Calculated properties

gaseous SiH2(tBu), name: (tert-butyl)dihydridosilicon by CCSD(T)//ωB97X-D3(BJ) => adiabatic electron affinity 1.36 eV
gaseous MoCl2(NCMe), name: (acetonitrile)dichloromolybdenum by CCSD(T)//ωB97X-D3(BJ) (remark: not checked against measurements; a ground state's spin is unsure) => adiabatic electron affinity 1.76 eV, vertical detachment energy of the anion 2.41 eV
gaseous tBuI, name: tert-butyl iodide by PBE0-D3(BJ)//ωB97X-D3(BJ) (remark: not checked against measurements) => adiabatic electron affinity (anion is a weakly bound complex of fragments) 1.00 eV, anion vertical detachment energy (anion consists of loosely bound fragments) 2.90 eV
gaseous ZrFCl, name: chlorofluorozirconium by CCSD(T)//ωB97X-D3(BJ) (remark: not checked against measurements; a ground state's spin is unsure) => adiabatic electron affinity 1.42 eV, vertical detachment energy of the anion 1.49 eV
gaseous Si2Cl6, name: hexachlorodisilane (HCDS) by PBE0-D3(BJ)//ωB97X-D3(BJ) (remark: not checked against measurements) => adiabatic electron affinity 1.33 eV, vertical detachment energy of the anion 2.79 eV
gaseous ZnEt(SiMe3), name: ethyl(trimethylsilyl)zinc by ωB97M-V//ωB97X-D3(BJ) (remark: not checked against measurements; the ion is at best metastable) => adiabatic electron affinity -0.24 eV, vertical detachment energy of the anion 0.33 eV
gaseous HfF2(NMe2)2, name: bis(dimethylamido)difluorohafnium by B2GP-PLYP-D3(BJ)//ωB97X-D3(BJ) (remark: not checked against measurements; the ion is at best metastable; a dipole-bound anion wouldn't show in this basis) => adiabatic electron affinity -0.19 eV
gaseous RhO(OH), name: hydroxooxorhodium by B2GP-PLYP-D3(BJ)//ωB97X-D3(BJ) (remark: not checked against measurements) => adiabatic electron affinity 2.22 eV
gaseous B(CH2Ph)Cl2, name: (benzyl)dichloroborane by B2GP-PLYP-D3(BJ)//ωB97X-D3(BJ) (remark: not checked against measurements) => adiabatic electron affinity 0.27 eV, vertical detachment energy of the anion 1.25 eV
gaseous SiMe2Cl2, name: dichlorodimethylsilane by PBE0-D3(BJ)//ωB97X-D3(BJ) (remark: this method's mean absolute error is over its lab check's limit; the ion is at best metastable) => adiabatic electron affinity -0.06 eV
gaseous CHF2CF2CH2F, name: 1,1,2,2,3-pentafluoropropane by ωB97M-V//ωB97X-D3(BJ) (remark: not checked against measurements; the ion is at best metastable) => adiabatic electron affinity (anion is a weakly bound complex of fragments) -0.02 eV
gaseous SO2F2, name: sulfuryl fluoride by CCSD(T)//ωB97X-D3(BJ) => adiabatic electron affinity 1.11 eV
gaseous SnF3(CO), name: carbonyltrifluorotin by ωB97M-V//ωB97X-D3(BJ) (remark: not checked against measurements) => adiabatic electron affinity (anion is a weakly bound complex of fragments) 4.15 eV
gaseous B(CF3)2, name: bis(trifluoromethyl)boron by PBE0-D3(BJ)//ωB97X-D3(BJ) (remark: not checked against measurements; a ground state's spin is unsure) => adiabatic electron affinity 2.19 eV, vertical detachment energy of the anion 2.58 eV
gaseous SeOBr, name: bromooxoselenium by CCSD(T)//ωB97X-D3(BJ) (remark: not checked against measurements; a ground state's spin is unsure) => adiabatic electron affinity 2.24 eV, vertical detachment energy of the anion 4.01 eV
gaseous GeH2MeCl, name: chloro(methyl)germane by CCSD(T)//ωB97X-D3(BJ) (remark: not checked against measurements; the ion is at best metastable; a dipole-bound anion wouldn't show in this basis) => adiabatic electron affinity -0.12 eV